DFT (r2SCAN) predicts that the (21-31) Sc<sub>2</sub>RuZn<sub>3</sub> surface [R-3m] has a work function of 3.60 eV. DFT (r2SCAN) predicts that the (10-14) Ag<sub>6</sub>Au<sub>7</sub> surface [R-3m] has a work function of 4.57 eV. DFT (r2SCAN) gives the (111) MnSb<sub>3</sub> surface [Im-3] a work function of 4.39 eV. DFT (r2SCAN) gives the (112) surface of TiIrGe [Pnma] a work function of 4.64 eV. DFT (r2SCAN) predicts that the (0001) Ti<sub>5</sub>Sn<sub>2</sub> surface [R-3m] has a work function of 3.50 eV. r²SCAN+rVV10 gives the (130) RbHg<sub>2</sub>In<sub>4</sub> surface [Cmmm] a work function of 3.58 eV. DFT (r2SCAN) predicts that the (11-20) CoCuAl<sub>3</sub> surface [P3m1] (spin-paired calculation) has a work function of 4.75 eV. r²SCAN+rVV10 predicts that the (001) surface of Ba2LaPt [P4/nmm] has a work function of 2.56 eV. DFT (r2SCAN) gives the (20-21) hexagonal close-packed zirconium surface a work function of 3.70 eV. As measured, Zr (P63/mmc) has a work function of 3.93 eV (photoelectric). DFT (r2SCAN) predicts that the (021) Rh<sub>2</sub>HfSi surface [Cmcm] has a work function of 4.15 eV. DFT (r2SCAN) gives the (131) Nb<sub>10</sub>C<sub>7</sub> surface [C2/m] a work function of 3.47 eV. DFT (r2SCAN) predicts that the (201) Pt<sub>4</sub>Cu<sub>5</sub>Al surface [P-1] has a work function of 5.13 eV. r²SCAN+D4 gives the (0001) Sc<sub>2</sub>SbI<sub>2</sub> surface [R-3m] a work function of 3.78 eV. DFT (r2SCAN) predicts that the (041) Sr<sub>3</sub>Pd<sub>2</sub>P<sub>3</sub> surface [Cmcm] has a work function of 3.04 eV. DFT (r2SCAN) predicts that the (01-12) Ca<sub>2</sub>Au<sub>6</sub>Si<sub>3</sub> surface [R-3c] has a work function of 4.65 eV. DFT (r2SCAN) gives the (210) MgSn surface [P4/mmm] a work function of 3.90 eV.